compound; case; method; remark; ¹¹⁵In NMR quadrupolar coupling parameter C_Q [MHz]
low-density a-InGaZnO₄ model with ρ = 5.53 g·cm⁻³; "In atom (bonded to 5 O; 3.33 Å from the defect) at interstitial H (charge -1; as a hydroxyl; nearest metals In at 2.6 Å, In at 2.7 Å, In at 2.9 Å, Ga at 3.1 Å and In at 3.3 Å)"; LAK on r²SCAN geometries; "such values missed their lab check, which had only other elements; a learned potential made the glass; metals trap two of the electrons, and in HSE06 such forms are almost never as stable as charge +1"; -190